We ran r2SCAN on SrLa<sub>2</sub>HfO<sub>6</sub> (strontium lanthanum hafnium oxide) (space group #146) and found that its valence-band separation E<sub>v1</sub> − E<sub>v2</sub> is 0.05 eV.

We ran r2SCAN on KNaHfS3 (space group C2/m) and found that its valence-band separation E<sub>v1</sub> − E<sub>v2</sub> is 0.00 eV.

When Ag<sub>2</sub>SeO<sub>4</sub> (space group #121) is calculated with r2SCAN, the valence-band separation E<sub>v1</sub> − E<sub>v2</sub> is 1.19 eV.

We ran r2SCAN+rVV10 on ordered Ba<sub>3</sub>Sb<sub>1.5</sub>P<sub>0.5</sub> (space group #14) and found that its valence-band separation E<sub>v1</sub> − E<sub>v2</sub> is 0.00 eV.

We ran r2SCAN+rVV10 on In<sub>7</sub>Cl<sub>9</sub> (indium chloride) (space group #205) and found that its valence-band separation E<sub>v1</sub> − E<sub>v2</sub> is 0.00 eV.

When KAgBiCl5 (space group C2/c) is calculated with r2SCAN+rVV10, the valence-band separation E<sub>v1</sub> − E<sub>v2</sub> is 0.02 eV.

When BiHfZrO6 (space group Cmm2) is calculated with r2SCAN, the valence-band separation E<sub>v1</sub> − E<sub>v2</sub> is 1.13 eV.

We ran r2SCAN+rVV10 on Ag<sub>2</sub>PbZrCl<sub>8</sub> (silver lead zirconium chloride) (space group #2) and found that its valence-band separation E<sub>v1</sub> − E<sub>v2</sub> is 0.16 eV.

When KSr<sub>3</sub>BiO<sub>6</sub> (potassium strontium bismuth oxide) (space group #167) is calculated with r2SCAN, the valence-band separation E<sub>v1</sub> − E<sub>v2</sub> is 0.00 eV.

We ran r2SCAN+rVV10 on K<sub>3</sub>PaSe<sub>8</sub> (potassium protactinium selenide) (space group #121) and found that its valence-band separation E<sub>v1</sub> − E<sub>v2</sub> is 0.36 eV.

When Fr2AcAgCl6 (space group Fm-3m) is calculated with r2SCAN+rVV10, the valence-band separation E<sub>v1</sub> − E<sub>v2</sub> is 0.00 eV.

When LiTaO3 (space group P4/mbm) is calculated with r2SCAN, the valence-band separation E<sub>v1</sub> − E<sub>v2</sub> is 0.00 eV.

We ran r2SCAN+rVV10 on FrNdZnSe<sub>3</sub> (francium neodymium zinc selenide) (space group #63) and found that its valence-band separation E<sub>v1</sub> − E<sub>v2</sub> is 0.00 eV.

When RbCeAlS<sub>4</sub> (rubidium cerium aluminum sulfide) (space group #11) is calculated with r2SCAN+rVV10, the valence-band separation E<sub>v1</sub> − E<sub>v2</sub> is 0.48 eV.

When Sr<sub>3</sub>Bi<sub>2</sub>Te<sub>2</sub>S<sub>4</sub> (space group #166) is calculated with r2SCAN+rVV10, the valence-band separation E<sub>v1</sub> − E<sub>v2</sub> is 0.46 eV.

When Ba<sub>3</sub>Po<sub>2</sub>Se (space group #164) is calculated with r2SCAN+rVV10, the valence-band separation E<sub>v1</sub> − E<sub>v2</sub> is 0.00 eV.

We ran r2SCAN on Cu<sub>2</sub>SnS<sub>2</sub> (copper tin sulfide) (space group #6) and found that its valence-band separation E<sub>v1</sub> − E<sub>v2</sub> is 0.04 eV.

When NaLi<sub>2</sub>TlI<sub>4</sub> (sodium lithium thallium iodide) (space group #121) is calculated with r2SCAN+rVV10, the valence-band separation E<sub>v1</sub> − E<sub>v2</sub> is 0.81 eV.

When KSnP (potassium tin phosphide) (space group #186) is calculated with r2SCAN+rVV10, the valence-band separation E<sub>v1</sub> − E<sub>v2</sub> is 0.75 eV.

When C<sub>12</sub>H<sub>23</sub>NO<sub>4</sub> (space group #9) is calculated with r2SCAN+rVV10, the valence-band separation E<sub>v1</sub> − E<sub>v2</sub> is 0.00 eV.

When CaCrO4·H2O (space group Pbca) is calculated with r2SCAN, the valence-band separation E<sub>v1</sub> − E<sub>v2</sub> is 0.00 eV.

When K3Bi2PaO9 (space group P-3m1) is calculated with r2SCAN, the valence-band separation E<sub>v1</sub> − E<sub>v2</sub> is 0.00 eV.

We ran r2SCAN+rVV10 on KHS<sub>4</sub> (space group #2) and found that its valence-band separation E<sub>v1</sub> − E<sub>v2</sub> is 0.31 eV.

We ran r2SCAN+rVV10 on Tl<sub>2</sub>CdCl<sub>4</sub> (thallium cadmium chloride) (space group #55) and found that its valence-band separation E<sub>v1</sub> − E<sub>v2</sub> is 0.00 eV.